DFT results

We ran r2SCAN on tetragonal LaPt<sub>2</sub>As<sub>2</sub> (space group I4/mmm) and found that its imaginary part of the interband dielectric function at 0.5 eV is 52, its imaginary part of the interband dielectric function at 0.75 eV is 26, its imaginary part of the interband dielectric function at 1 eV is 17, its imaginary part of the interband dielectric function at 1.25 eV is 20, its imaginary part of the interband dielectric function at 1.5 eV is 17 and its imaginary part of the interband dielectric function at 2 eV is 11.

When orthorhombic VPtB (space group Cmcm) is calculated with r2SCAN, the imaginary part of the interband dielectric function at 0.5 eV is 79, the imaginary part of the interband dielectric function at 0.75 eV is 51, the imaginary part of the interband dielectric function at 1 eV is 34, the imaginary part of the interband dielectric function at 1.25 eV is 32, the imaginary part of the interband dielectric function at 1.5 eV is 34 and the imaginary part of the interband dielectric function at 2 eV is 27.

When hexagonal Mg<sub>2</sub>Zn (space group P-62m) is calculated with r2SCAN, the imaginary part of the interband dielectric function at 0.5 eV is 133, the imaginary part of the interband dielectric function at 0.75 eV is 78, the imaginary part of the interband dielectric function at 1 eV is 58, the imaginary part of the interband dielectric function at 1.25 eV is 69, the imaginary part of the interband dielectric function at 1.5 eV is 63 and the imaginary part of the interband dielectric function at 2 eV is 20.

When orthorhombic TbPtGe<sub>2</sub> (space group Immm) is calculated with r2SCAN, the imaginary part of the interband dielectric function at 3 eV is 15 and the imaginary part of the interband dielectric function at 5 eV is 10.

We ran r2SCAN on tetragonal Fe<sub>2</sub>WAl (space group P4/mmm) and found that its imaginary part of the interband dielectric function at 3 eV is 17 and its imaginary part of the interband dielectric function at 5 eV is 13.

When hexagonal YCu<sub>6</sub>Ga<sub>4</sub> (space group P-6m2) is calculated with r2SCAN, the imaginary part of the interband dielectric function at 0.5 eV is 105, the imaginary part of the interband dielectric function at 0.75 eV is 59, the imaginary part of the interband dielectric function at 1 eV is 30, the imaginary part of the interband dielectric function at 1.25 eV is 31, the imaginary part of the interband dielectric function at 1.5 eV is 22 and the imaginary part of the interband dielectric function at 2 eV is 17.

When rhombohedral Nb<sub>3</sub>Mo<sub>3</sub>AlSn (space group R3) is calculated with r2SCAN, the imaginary part of the interband dielectric function at 3 eV is 22 and the imaginary part of the interband dielectric function at 5 eV is 11.

When monoclinic CuAl (space group Cm) is calculated with r2SCAN, the imaginary part of the interband dielectric function at 0.5 eV is 59, the imaginary part of the interband dielectric function at 0.75 eV is 53, the imaginary part of the interband dielectric function at 1 eV is 41, the imaginary part of the interband dielectric function at 1.25 eV is 48, the imaginary part of the interband dielectric function at 1.5 eV is 50 and the imaginary part of the interband dielectric function at 2 eV is 41.